rutile SnO₂ in P4₂/mnm, Ni on the Sn site, charge state q = 0; r2SCAN + T-matrix (remark: not checked against measurements); lowest resonant phonon-scattering frequency (sharp or broad, from the scattering phase shifts) 4.5 THz
gaseous YCl3(py)⁺, doublet, cation of: trichloro(pyridine)yttrium; ωB97X-D3(BJ); Hirshfeld charge on the Y atom 0.84 e; least positive Hirshfeld charge on one Cl atom -0.24 e; most positive Hirshfeld charge on one Cl atom -0.02 e; Hirshfeld charge on the pyridine ligand 0.44 e; Hirshfeld spin population on the Y atom 0.01; lowest Hirshfeld spin population on one Cl atom 0.00
baddeleyite (ZrO₂), Pd on the Zr site, net spin moment: 1 μB for charge -3, 0 μB for charge -4; DD-r2SCAN (remark: it has rearranged away from the named sites); transition level above valence band (-3/-4) 5.11 eV; transition level below conduction band (-3/-4) 0.90 eV
parallel bilayer of MoSi₂N₄ midway between AbBcBbA BcCaCcB and AbBcBbA CaAbAaC stacking, under -2% biaxial strain, stacking listed bottom to top, anions in uppercase; DFT-LDA (remark: not checked against measurements); energy relative to AbBcBbA BcCaCcB stacking 7.90 meV per unit cell; interlayer spacing between the facing atomic planes 3.103 Å
Ti₂CN in I4₁/amd, Cl trapped at a vacancy of Ti; r2SCAN+rVV10 on rescaled r2SCAN geometries (remark: not checked against measurements; the lowest interstitial has a host atom off its site, which may take a high barrier to reach; in the undisturbed crystal it would dissolve less, bind to vacancies much more strongly and perhaps move faster; the small cell strains the interstitial, raising its energy); log10 of the vacancies per host atom needed to trap half of the Cl (100 °C) -77.6; log10 of the vacancies per host atom needed to trap half of the Cl (400 °C) -43.0; log10 of the vacancies per host atom needed to trap half of the Cl (800 °C) -26.9
bixbyite Y₂O₃, complex formed by Al on the Y site and N on the O site, charge 0, C1 symmetry, local vibrational mode: the 2nd highest of 2, mainly a stretch of O-Al; r2SCAN meta-GGA (remark: its lab check passed, but had no case like this; may lie within the host's longitudinal optical band); harmonic wavenumber 638 cm-1
Re-doped HfS₂ (P3̅m1), 2.08% Re_Hf, 3.1×10²⁰ cm⁻³, non-SOC calculation, bulk layered phase, ordered array of charge-neutral dopants, undoped lattice constants from r2SCAN+rVV10; TASK on r2SCAN+rVV10 geometries (remark: not checked against measurements); mean energy of the majority-spin Re d level in the valence band (above the valence band edge) -0.11 eV; bottom of the majority-spin Re d level in the valence band (above the valence band edge) -0.22 eV; top of the majority-spin Re d level in the valence band (above the valence band edge) -0.02 eV; filling of the majority-spin Re d level in the valence band 100 %; share on Re of the majority-spin Re d level in the valence band 39 %
Zn impurity at the Σ9 (114)[11̄0] symmetric tilt grain boundary in face-centered cubic Ir, one solute per 1.25 nm² of boundary area; RPBE (remark: only its sign in r2SCAN was checked against measurements; the parted cell's thin grains changed as it relaxed); Rice-Wang change in the work of separation per solute atom (negative if embrittling) (solute left where the cleavage finds it) -0.61 eV
bare β-Si3N4(0001), reaction Ti(NMe2)3* → Ti(NMe2)2* + NMe2* (further dissociation; following Ti(NMe2)4 → Ti(NMe2)3* + NMe2*; the grafted Ti is bonded to three N of the surface), 1.50 nm² supercell; r2SCAN+rVV10 (remark: the saddle may be that of another motion; so low a frequency is only rough); lower bound on the transition state's imaginary frequency 129 cm-1
non-crystalline Ga-Zn oxide of metal composition Ga:Zn = 1:1, O atom (neighbours Ga at 1.83 Å (which has 4 O), Ga at 1.83 Å (4 O), Zn at 1.95 Å (4 O)), pristine structure from quench run 5, 1 eV line broadening, absolute energy scale set by the measured peak of ZnO; r2SCAN with a full core hole (remark: such values missed their lab check; a learned potential made the glass); onset of the O K-edge absorption (where the cross-section reaches 0.25 Mb) 532.91 eV; centroid of the O K-edge absorption (over 528 to 548 eV) 538.70 eV; peak energy of the O K-edge absorption (1st of 2 peaks) 537.1 eV; peak energy of the O K-edge absorption (2nd of 2 peaks) 544.7 eV
the reaction cyclo[CH(SiI3)CHCHCHCH]* → cyclo[CH(SiI2)CHCHCHCH]* + I* on Ni/Si-terminated NiSi(010) (axes b < a < c); optB88-vdW//rev-vdW-DF2 (remark: the same calculation in rev-vdW-DF2 missed its lab check); activation barrier from the adsorbed reactant 0.38 eV; energy of the transition state relative to the gas-phase reactant -2.13 eV
Mo(CO)6 adsorbed on bare TiN(111), ending in Ti, coverage 1.08 per nm², intact; r2SCAN+rVV10 (remark: the slab's magnetism is unchecked; the slab's magnetism is probably much exaggerated); deformation energy of the surface 2.24 eV; deformation energy of the adsorbate 14.43 eV; interaction energy of the deformed adsorbate and surface -26.72 eV; nonlocal dispersion term of the adsorption energy -1.04 eV
bare Ru(0001), band of the antisymmetric C-H stretch of CH3 bonded to N (the 3rd highest in wavenumber of 3 such; one mode per cell) at the reacting site after the step Ta(NMe2)5 → Ta(NMe2)4* + NMe2*, 1.0 nm² cell; r2SCAN+rVV10 (remark: such values missed their lab check in r2SCAN+rVV10; the product may have lower forms); harmonic wavenumber 2923 cm-1; anharmonic wavenumber (Morse estimate) 2786 cm-1; harmonic wavenumber with D in place of H 2162 cm-1
W₂C in P3̄1m, Cl trapped at a vacancy of W, Cl at W vacancy, 3 W and 5 C neighbours, host C displaced off lattice sites, vacancy formation included, Cl from HCl releasing H₂, elemental W reference; RPBE on rescaled r2SCAN geometries (remark: not checked against measurements); solution energy (without zero-point energy) 4.31 eV; solution energy (with zero-point energy from r2SCAN) 4.33 eV
hexagonal GaN, O interstitial, in the q = -2 charge state; HSE06 (partly with r2SCAN force constants) + T-matrix (remark: not checked against measurements; the defect's scattering is probably a little low; a charged defect's resonance can depend on the cell's size); lowest resonant phonon-scattering frequency (sharp or broad, from the scattering phase shifts) 7.8 THz
NbN in P6̄m2, Ir on the Nb site, chemical potentials bounded by the elemental phases or spontaneous vacancy formation, competing compounds not considered; optB86b-vdW on r2SCAN geometries (remark: not checked against measurements); solution energy (Nb-rich, Ir from bulk Ir) 4.59 eV; solution energy (N-rich, Ir from bulk Ir) 1.92 eV
interfacial diffusion of Bi at the Cu(111)/Ru(0001) coincidence interface, surface cell ratio 13:12, misorientation 16.1°, Ru strain ε1 = -2.7%, ε2 = -2.7%; DFT (PBEsol) (remark: the same calculation in r2SCAN missed its lab check; an idealized interface); segregation energy from its most stable site in bulk Cu (negative if bound) -0.49 eV
H-capped Si(110) with H bonded 1:1 to the top-layer Si atoms, O atom (in C5H3F6O2; bonded to H and C; donating an H bond to O) of reacted hexafluoroacetylacetone (enol) (turned into C5H3F6O2 (with H from the slab, on Si)), surface coverage 0.80 nm⁻²; PBEsol ΔSCF on r2SCAN+rVV10 geometries (remark: not checked against measurements; other products may be lower); core-level O 1s binding-energy shift (relative to O bonded to H and C in gaseous Hhfac) -2.04 eV
1T-HfS2 in P-3m1, Gd on Hf's site, with the pure elements as reservoirs; rev-vdW-DF2 with HSE06 band edges (remark: the guest's 4f shell is frozen; not checked against measurements); formation energy with Fermi level in mid gap 0.09 eV; most stable charge with Fermi level in mid gap -1 e
Hf₀.₅Zr₀.₅O₂:S in the polar Pca21 orthorhombic phase, 1.56% anion-site substitution, cell and ions relaxed to zero stress, single Hf₁₆Zr₁₆O₆₃S SQS cell, single-domain state, 1 along the long axis, 3 along P measured from the fluorite phase; r2SCAN+rVV10 (remark: not checked against measurements); elastic constant C11 387 GPa; elastic constant C22 389 GPa; elastic constant C33 372 GPa; elastic constant C23 128 GPa; elastic constant C13 111 GPa; elastic constant C12 154 GPa
layered hexagonal (held flat) AlN with Hf on 6.25% of the cation sites and compensating vacancies on 2.08% of the cation sites, clamped to the wurtzite phase's (0001) plane at -1% biaxial strain, one quasi-random Al44Hf3N48 cell; r2SCAN+rVV10; volume per cation site 19.02 Å³; c/a ratio 1.465; mean in-plane stress (positive if tensile) -35.6 GPa
a-Ga₂O₃, Ga atom (bonded to 4 O at 1.81 to 1.89 Å), pristine structure from quench run 6; HSE06 on r2SCAN geometries (remark: such values missed their lab check; a learned potential made the glass); quadrupole coupling C_Q of ⁷¹Ga -19.4 MHz
H-terminated Si₀.₅Ge₀.₅(100)-(2×1) (one H per dimer atom) after adsorption of 19.6 O atoms/nm², 1.23 nm² surface cell; r2SCAN+rVV10 (remark: a rebuilt layer, which a real surface needn't reach; one random arrangement of the alloy); mean Bader charge before the modification (surface Si bonded to 4 O of the added atoms) 0.46 e; mean Bader charge after the modification (surface Si bonded to 4 O of the added atoms) 3.35 e
NbP in I4₁md, free-standing 0.66 nm thick (112) film, thickness: 6 atomic layers, termination: asymmetric (Nb on top), adsorbate: N (ordered, top side only), coverage: 3.4 atoms/nm²; PBEsol on rescaled r2SCAN geometries (remark: functionals differ widely on its moments); density of states at the Fermi level (per atom of the conductor) 0.627 states/(eV atom)
hydroxylated α-cristobalite SiO₂(101) (single silanols, 4.9 OH/nm²), band of the Al-C stretch of CH3 bonded to Al (mixed with the antisymmetric Al-O stretch of O bonded to two Al and C; one mode per cell) at the reacting site after the step O-SiMe3* + [AlMe2(OiPr)]2 → O-Al2Me3(OiPr)2* + SiMe4 (earlier: SiMe3(NMe2) binds at O-H and loses NMe2 as HNMe2), cell area 1.6 nm²; r2SCAN+rVV10 (remark: such values missed their lab check in r2SCAN+rVV10; the product may have lower forms; less sure, as it couples to atoms that were held); harmonic wavenumber 709 cm-1; harmonic wavenumber with D in place of H 666 cm-1
Int-1 in the solution-phase oxidation of the In-P bond in the InP model In(OH)₂(H₂O)-PH₂ by Br₂ in water, 3 further explicit waters, etchant at 1 mol/L, multistep oxidation; at this point: with the bond whole and no new group other than water on the metal after the oxidant has split; ωB97M-V/SMD//B3LYP-D4; In-P Wiberg bond order (bond to the leaving group) 0.28; intrinsic atomic orbital charge on the central In 1.54 e; intrinsic atomic orbital charge on the leaving P 0.35 e
amorphous Al2O3 on amorphous In3GaZn2O8, O atom (bonded to 2 Zn at 1.92 to 2.20 Å and 2 In at 2.19 Å; 2.5 Å from the defect's centre; 3.2 Å into the amorphous In3GaZn2O8 from the interface) at an O vacancy (charge +2; 5.2 Å into the amorphous In3GaZn2O8 from the interface) in a stack; r2SCAN ΔSCF on HSE06 geometries (remark: atoms' shifts narrowly missed their lab check; one small model of the interface; includes a wider rearrangement of the stack); core-level O 1s binding-energy shift (relative to the same atom without the defect) 0.71 eV
MgSiO₃ (amorphous), reaction Mg-O + NH3 → Mg-NH2 + H-O of one molecule with one Mg-O bond, at one typical 2.09 Å bond of the attacked MgO5 unit, leaving-group O attached to 1 Si and 3 Mg, its other bonds at 91°, 95° and 104° to this one; rev-vdW-DF2 on r2SCAN+rVV10 geometries (remark: barely checked against measurements; a learned potential made the glass; other bonds change too; probably about 0.2 eV too low, to judge by coupled cluster on molecules; the search is unsure in glasses with a metal; a higher saddle may lie on the way); transition-state energy (relative to the free gas and the empty glass) 2.53 eV
VN in P6̄m2, vacancy-mediated Re diffusion, V-site substitutional–vacancy pair, vacancy also on the V site; r2SCAN meta-GGA; Bader charge of Re (in the lowest state) 1.46 e; magnetic moment of Re (in the lowest state) 0.01 μB; relaxation volume (in the lowest state) 0.3 Å³; shortest Re-N distance (in the lowest state) 2.04 Å
free-standing Al₂O₃(010) (θ parent phase, C2/m, thickness of 10 cation layers), orientation given for a 11.8 × 2.9 × 5.6 Å bulk cell, each surface carrying 3 adsorbed HF per 64 Å²; r2SCAN+rVV10 (remark: not checked against measurements); mean bond length in cation layer 1 (counted from the surface, mean of both faces) 1.760 Å; mean bond length in cation layer 2 (counted from the surface, mean of both faces) 1.852 Å; mean bond length in cation layer 3 (counted from the surface, mean of both faces) 1.848 Å; mean bond length in cation layer 4 (counted from the surface, mean of both faces) 1.850 Å; mean bond length in cation layer 5 (counted from the surface, mean of both faces) 1.849 Å
N at the coincidence interface of Rh(111) with N-terminated WC-type TaN(0001), 1 solute per 1.00 nm², 16:13 surface unit cell match, twist angle 13.9°, TaN strain 1.5% and 1.5%; r2SCAN meta-GGA (remark: this method missed its lab check; an idealized interface, with no sites tried inside the TaN; the host has moments that may be an artifact; the fracture surfaces are metastable); Rice-Wang change in the work of separation per solute atom (negative if embrittling) (solute on the TaN fracture surface) -0.06 eV; change in the work of separation per area (solute on the TaN fracture surface) -0.01 J/m²
Ti(CH₃)Cl* → TiCl* + CH₃* on Si/Ti-terminated Ti₅Si₃(0001); RPBE//rev-vdW-DF2 (remark: this method puts whole depositions too far uphill; the program warned about an electronic state); reaction energy (each species adsorbed separately) -0.45 eV